First-principles data

ordered W0.5Mo0.5OS (P-6m2, no. 187), +1% (0001) biaxial strain by PBE+D3(BJ) -> strain perpendicular to the (0001) plane -0.372 %
ordered Hf0.5Ti0.5S2 (P-3m1, no. 164), +1% (0001) biaxial strain by r²SCAN+D3(BJ) -> strain perpendicular to the (0001) plane -0.438 %